First-principles data

1. O vacancy with added N near the amorphous HfO<sub>2</sub>/amorphous SiO<sub>2</sub> interface, 2.0 Å from interface 1 on the amorphous HfO<sub>2</sub> side: HISS (remark: one site in one model; a metastable level in HSE06; includes a wider rearrangement of the stack; the same calculation in HSE06 missed its lab check) E<sub>t</sub> − E<sub>v</sub> (+3/+2), a-HfO<sub>2</sub> 2.02 eV
2. O vacancy with added H near the amorphous HfO<sub>2</sub>/amorphous Al<sub>2</sub>O<sub>3</sub> interface, 0.1 Å from interface 1 on the amorphous Al<sub>2</sub>O<sub>3</sub> side: HISS (remark: one site in one model; a metastable level in HSE06; the glass itself may hold the carrier; the passivant doesn't stay bonded at the defect; its depth differs with its charge; the same calculation in HSE06 missed its lab check) E<sub>t</sub> − E<sub>v</sub> (+3/+2), a-HfO<sub>2</sub> 5.55 eV